compound; space group; case; method; remark; result; measured
hexagonal close-packed Kr; -; -; rev-vdW-DF2; -; volume per atom 46.3 A^3/atom; -
tetragonal In4GeTe3; I4/mmm; -; MACE-MPA-0 (machine-learned potential); without LO-TO splitting; highest Γ-point phonon frequency 132 cm-1; -
ScSb3Se4Te2; -; sheet, +3% uniaxial strain in its plane, at right angles to a shortest lattice vector; LAK; -; calculated smallest valence-to-conduction band gap at the same k-point 1.511 eV; -
cubic Cu4Sb6N12O; I-43m; -; PBEsol; -; volume per atom 15.1 A^3/atom; -
tetragonal Ti2Ag; I4/mmm; -; PBEsol+DMFT; -; "largest paramagnetic-state d-shell local moment at long times 0.089 μ_B; maximum equal-time d-shell moment 1.680 μ_B; QP mass enhancement 1.178"; -
triclinic C14H12CoN2O10; P-1; -; LDA+U; doubtful: the run may have ended in a false, metastable or unconverged electronic or spin state; largest local magnetic moment (spin contribution) 0.927 μ_B; -
tetragonal TiAg2Al; P4/mmm; lattice fixed to that of TiCu2Al; HISS; -; "density of electronic states g(E) within roughly 0.2 eV on either side of the Fermi level 0.551 states/eV per atom; mean magnitude of the group velocity on the Fermi surface 5.756 10⁵ m/s"; -
rhombohedral Pb2Ge3; R3m; -; PET-OMat-S (machine-learned potential); without LO-TO splitting; highest Γ-point phonon frequency 233 cm-1; -
Ba2PdHg3Ga4; P-4m2; -; r2SCAN; -; volume per atom 24.3 A^3/atom; -
hexagonal TaNbC2; P-6m2; pressure: 10 GPa; optB88-vdW; -; "density of electronic states g(E) within roughly 0.2 eV on either side of the Fermi level 0.389 states/eV per atom; mean magnitude of the group velocity on the Fermi surface 4.541 10⁵ m/s"; -
cubic CuO; Fm-3m; -; WC; -; "density of electronic states g(E) within roughly 0.2 eV on either side of the Fermi level 0.717 states/eV per atom; mean magnitude of the group velocity on the Fermi surface 4.728 10⁵ m/s"; -
BaCaCu4O6; Pmm2; -; MACE-MPA-0 (machine-learned potential); -; lowest zone-center optical phonon frequency (negative if imaginary) 54.99 cm-1; -
tetragonal MnCo2In3; P4/mmm; -; AM05; -; magnetic moment per atom 0.43 μB/atom; -
rhombohedral Mg3CrO6; R3; lattice fixed to that of Mg3MoO6; r2SCAN; -; bulk elastic modulus 76 GPa; -
Mg4Sn3S7; Imm2; at 1.5 GPa; PBEsol; -; calculated VBM–CBM gap 0.17 eV; -
Sr2Au2PAs; P-6m2; -1.2% uniaxial strain along [11-20]; r2SCAN; -; strain averaged over the two transverse directions 0.350 %; -
orthorhombic InSnBi; Fddd; -; PET-OMat-S (machine-learned potential); -; formation energy 0.07 eV/atom; -
hexagonal Ga2S3; P6_1; -; HSE06; -; formation energy -0.77 eV/atom; Ga2S3 (Cc): formation enthalpy -516.3 kJ/mol (298 K)
tetragonal LaCdIn5; P4/mmm; -; optB88-vdW; -; "VRH shear modulus G 13.19 GPa; isotropic Young's modulus in the Voigt–Reuss–Hill (VRH) scheme 35.82 GPa; elastic stiffness constant C11 58.46 GPa; elastic stiffness constant C12 30.16 GPa; elastic stiffness constant C13 34.52 GPa; elastic stiffness constant C44 13.07 GPa"; -
CsZn4P2As; P4/mmm; -; PET-OMat-S (machine-learned potential); without LO-TO splitting; highest Γ-point phonon frequency 306 cm-1; -
rhombohedral Zr4C3P; R-3m; -; PET-OMat-S (machine-learned potential); -; lowest zone-center optical phonon frequency (negative if imaginary) 109.0 cm-1; -
monoclinic HSbTe2; C2/m; -; PET-OMat-S+D3(BJ) (machine-learned potential); -; volume per atom 27.0 A^3/atom; -
NiPd5Si3; I-4m2; -1% uniaxial strain along [100]; PBEsol; -; volume per atom 14.6 A^3/atom; -
trigonal Cd5ZnS3Se3; P3m1; -; r2SCAN; -; effective mass of electrons 0.13 m_0; -
H3PS4; Cm; -; GLLB-SC; doubtful; directional harmonic mean hole mass ⟨1/m_h*⟩⁻¹ 1.679 m_0; -
Ti6Al2C; Fm-3m; -; PBEsol; -; "density of electronic states g(E) within roughly 0.2 eV on either side of the Fermi level 1.258 states/eV per atom; spin polarization around the Fermi energy -29.43 %; largest local magnetic moment (spin contribution) 0.211 μ_B"; -
tetragonal Y2InGa2P5; I4mm; -; HSE06; -; calculated VBM–CBM gap 0.00 eV; -
trigonal PbZn5Se6; P3m1; -; r2SCAN; -; directional harmonic mean hole mass ⟨1/m_h*⟩⁻¹ 0.447 m_0; -
Ga5Al3NSb7; Pmm2; -; r2SCAN; -; volume per atom 26.2 A^3/atom; -
tetragonal MoIrRh3Ni3; P-4m2; -; PBEsol; -; formation energy -0.02 eV/atom; -
triclinic C12H8Br2CuN4; P-1; -; HSE06+D3(BJ); -; calculated VBM–CBM gap 2.97 eV; -
trigonal InMnVF6; P312; uniaxial strain ∥ [11-20]: -2.4%; r2SCAN; -; volume per atom 16.6 A^3/atom; -